Computed values

| Crystal | Symmetry | System | Theory | Change in total cell magnetization due to one vacancy [μ_B] |
|---|---|---|---|---|
| Ba8As2S5 | No. 139 | neutral S vacancy (V_S) | r2SCAN+rVV10 | 0.00 |
| Sr4HfIr2TaO12 | R-3 | neutral O vacancy | r²SCAN | -0.02 |
| Ca4AgAsSe2 | No. 139 | neutral Ag vacancy (V_Ag) | r2SCAN+rVV10 | 1 |
| Ca7Cd4As4Te5 | No. 166 | neutral Te vacancy (V_Te) | r2SCAN+rVV10 | 0.00 |
| LaMoN3 | No. 161 | neutral N vacancy (V_N) | r²SCAN | 0.97 |
| NaSr3GaAs2Te2 | No. 14 | neutral Te vacancy (V_Te) | r2SCAN+rVV10 | 0.00 |
| Ac2CoHfO6 | P21/c | neutral O vacancy | r2SCAN+U | 0.00 |
| BaPtSb | P-6m2 | neutral Ba vacancy | r²SCAN | 0.00 |
| KMoO2 | R-3m | neutral Mo vacancy | r2SCAN+U | 0.00 |
| Na2ZrTeO6 | No. 146 | neutral O vacancy (V_O) | r²SCAN | 0.00 |
| Sb7O6F3 | No. 160 | neutral Sb vacancy (V_Sb) | r2SCAN+rVV10 | 1 |
| Zr13Pd10Cu3Sn13 | No. 1 | neutral Zr vacancy (V_Zr) | r²SCAN | 0.00 |
| BaYCuTe3 | No. 63 | neutral Te vacancy (V_Te) | r2SCAN+rVV10 | 0.00 |
| Ba2CoSbO6 | P-6m2 | neutral O vacancy | r2SCAN+U | 2 |
| Ag4HgGe2S7 | No. 9 | neutral Ag vacancy (V_Ag) | r²SCAN | 0.00 |
| BaCoN | Pnma | neutral N vacancy | r²SCAN | 0.13 |
| Sr9Ge2S8 | No. 3 | neutral S vacancy (V_S) | r²SCAN | 0.00 |
| Ba2SrLa2Cu2Ti3O15 | No. 28 | neutral O vacancy (V_O) | r2SCAN+U | 0.22 |
| CaPbS2 | No. 141 | neutral S vacancy (V_S) | r2SCAN+rVV10 | 0.00 |
| TiNiSi-type LaPtSn | Pnma | neutral Pt vacancy | r²SCAN | 0.00 |
| Ti8TaW11N20 | No. 6 | neutral N vacancy (V_N) | r²SCAN | 0.00 |
| hexagonal tungsten carbide | No. 187 | neutral C vacancy (V_C) | r²SCAN | 0.00 |
| BeGa2O4 | No. 227 | neutral O vacancy (V_O) | r²SCAN | 0.00 |
| FeAl5B3As8O32(AsO4) | No. 5 | neutral O vacancy (V_O) | r2SCAN+U | 0.00 |